Calculated properties

Calculations on H interstitial near the nitrided SiO2/4H-SiC interface on the polar faces (SiO2/Si-face 4H-SiC(0001) after nitridation, within the amorphous SiO2 layer 1.9 Å from interface 1, q = +1: bound to 1 N, q = -1: bound to 1 Si) with DFT (r2SCAN) (remark: one site in one model; a metastable level in HSE06; the same calculation in HSE06 missed its lab check) yield a transition level above valence band of 4H-SiC (0/-1) of 0.50 eV.